Crystal  Case  Functional  Remark  Result
O3 adsorbed on OH-terminated amorphous Ta2O5 (4.7 OH nm⁻²)  not dissociated, surface concentration 0.79E14 cm-2  r2SCAN+rVV10  the gap nearly closes, so it's sensitive to the cell and method; one small patch, and a learned potential made the glass; the surface is metastable, as it has a lower form  shortest hydrogen bond donated by surface O-H groups, H···O distance 1.97 Å; largest O-O bond length change upon adsorption 0.006 Å
EtSH adsorbed on GaN(10-10), with one F on each top Ga and one H on each top N  not dissociated, surface concentration 1.01E14 cm-2  r2SCAN+rVV10  -  shortest N-H···S hydrogen bond length, from surface H to acceptor S 2.53 Å